Simulation summary

Q: What does DFT (r2SCAN) give for Ar at the Σ13 (431)[-111] symmetric tilt grain boundary in bcc Mo (one solute atom per 1.01 nm²) (remark: this method missed its lab check)?
A: The minimum segregation energy over all sites, relative to a substitutional site in bulk Mo (negative if bound) is -1.92 eV.